Simulation summary

* clean Cu(100), ordered monolayer of the sulfonic acid C18H38O3S (R-SO3H → RSO3* + ½ H2, R = octadecyl), areal density 5.26 nm⁻², 2-molecule supercell: optB88-vdW on rev-vdW-DF2 geometries (remark: not checked against measurements; noisy by about 0.05 eV) substrate workfunction (WF) before SAM deposition 4.83 eV